First-principles data

With RPBE, we obtain for substitutional Ru (on Si) at the (101) twin interface in Strukturbericht C54 TiSi2 (1.24 at./nm² of solute, a < b < c) (remark: not checked against measurements) a lowest segregation energy relative to the same kind of site in bulk TiSi2 (negative if bound) of -0.95 eV.